First-principles data

LAK on r2SCAN geometries predicts that an O atom (bonded to 3 In and 1 Ga; 2.76 Å from the defect) at an O vacancy (charge 0; the missing O was bonded to 1 In and 2 Ga; nearest metals Ga at 1.7 Å, Ga at 2.0 Å, In at 2.4 Å, In at 2.9 Å and Ga at 3.7 Å) in amorphous indium gallium oxide with an atomic In:Ga ratio of 2:1 (remark: such values missed their lab check; a learned potential made the glass; it may ionize in a larger cell) has a quadrupole coupling C_Q of ¹⁷O of -2.54 MHz.
rev-vdW-DF2 predicts that the band of the bend of CH bonded to two C and Pt (the 5th highest in wavenumber of 6 such; one mode per cell) at the reacting site after the step Pt(MeCp)Me3 → C9H15Pt* + H* (Pt(MeCp)Me3 dissociates at a C-H bond of the ring's methyl) on Ir(111)-(2×2)-O (fcc hollow, 1/4 ML) (1.0 nm² cell) (remark: not checked against measurements; the product may have lower forms) has an infrared intensity (per cell, field normal to the surface) of 0.8 km/mol.
rev-vdW-DF2 predicts that the OH adsorbate on the Rh(111) slab with a pre-existing adlayer of 1.9 Cp rings/nm² (1.57 nm² cell) (remark: this method missed its lab check on clean surfaces; the clean surface's cell may differ in width) has a change in adsorption energy from the clean surface (positive if weaker) of 0.00 eV.
optB86b-vdW predicts that the AbC AcB-stacked antiparallel heterobilayer of CdI₂-type ZnBr₂ (top) and ZrSe₂ (bottom) (sites lettered from the bottom, anions in capitals, strained to a common lattice) (remark: not checked against measurements) has an electrostatic potential step (vacuum above minus below) of 142.6 mV, an interlayer shear mode of rigid layers of 15.2 cm-1 and an interlayer breathing mode of rigid layers of 30.4 cm-1.
DFT-PBEsol predicts that H diffusion along the coincident-site Ir(111)/TaN(0001) heterointerface (Ta-terminated, WC-type TaN) (matched at 16:13 surface cells, rotated by 13.9°, TaN strained by 2.7% and 2.7%) (remark: the same calculation in r2SCAN missed its lab check; an idealized interface) has a migration barrier of the interstitial H (along [-101]) of 1.16 eV and a migration barrier of the interstitial H (along [1-21]) of 1.16 eV.
rev-vdW-DF2 predicts that the reaction (CH3)3CNH2* → CH3C(CH2)(CH3)NH2* + H* on Mo(110) precovered with 1.7 PhEt per nm² (1.75 nm² cell, PhEt: ethylbenzene) (remark: this method missed its lab check on clean surfaces' barriers; the layer rearranges into a higher form than its reference, and a lower one may exist; the search may have missed a lower arrangement of the layer; the clean surface's cell may differ in width) has an energy of the transition state less that on the clean surface, both relative to the gas of 0.44 eV.
r2SCAN molecular dynamics gives a recoiling O atom in ZnGaInO₄ (layered, Ga/Zn-ordered structure, axes b < a < c, bonded to 3 In and 1 Zn, 182-atom cell at 0 K, kicked about 3° off [010], 43° from pointing at a bonded neighbour, on a line that passes 0.2 Å from the O atom 3.3 Å ahead) (remark: not checked against measurements; may depend on the k-points and the cell's size) an energy stored in the relaxed damage (after a recoil of 14.3 eV) of 6.12 eV.
CCSD(T)//ωB97X-D3(BJ) predicts that the gas-phase DEA reaction ZrCl₄(C₂H₄) + e⁻ → ZrCl₃(C₂H₄) + Cl⁻ (remark: not checked against measurements) has a thermochemical threshold energy at 0 K of 0.55 eV.
r2SCAN+rVV10//rev-vdW-DF2 gives the reaction Cu(acac)2* → Cu(CH3C(O)CHC(CH2)O)(acac)* + H* on Al-terminated θ-CuAl2(001) (acac: acetylacetonate) (remark: the same calculation in rev-vdW-DF2 missed its lab check; the surface itself rearranges; it probably has a faster way to split) an activation barrier from the adsorbed reactant of 1.38 eV.
BEEF-vdW on rev-vdW-DF2 geometries predicts that an ordered monolayer of the phosphonic acid C11H23O3P (R-PO(OH)2 → RPO3H* + ½ H2, R = undec-10-enyl) on bare (111)-oriented gold surface (3.92 molecules per nm², 2 per cell) (remark: not checked against measurements; without the herringbone reconstruction) has a reaction energy per molecule (from the uncoated surface and the gas, negative if favourable) of -0.60 eV and a work function of the uncoated surface of 5.39 eV.
harmonic transition-state theory on rev-vdW-DF2 predicts that the reaction Ni(tmeda)Cl2* → Ni(tmeda)Cl* + Cl* on Ni/Si-terminated NiSi(111) precovered with 5.2 Cl per nm² (1.54 nm² cell, tmeda: tetramethylethylenediamine) (remark: this method missed its lab check on clean surfaces' barriers; the layer rearranges into a higher form than its reference, and a lower one may exist; the search may have missed a lower arrangement of the layer; may be too fast, as any rise to the separated fragments isn't counted) has a log10 of the forward rate constant in s⁻¹ (200 °C) of 12.1, a log10 of the forward rate constant in s⁻¹ (300 °C) of 12.2 and a log10 of the forward rate constant in s⁻¹ (400 °C) of 12.2.
r2SCAN+rVV10 gives Ca/Nb co-substituted Pca2₁ ZrO₂ (Ca on 6.25% of cation sites, Nb on 12.5% of cation sites) (stress-free, one quasi-random Zr26Nb4Ca2O64 cell) an effective coordination number of Nb of 6.3, a mean bond length of Nb of 2.037 Å, an effective coordination number of Zr of 6.6, a mean bond length of Zr of 2.141 Å, an effective coordination number of Ca of 6.8 and a mean bond length of Ca of 2.301 Å.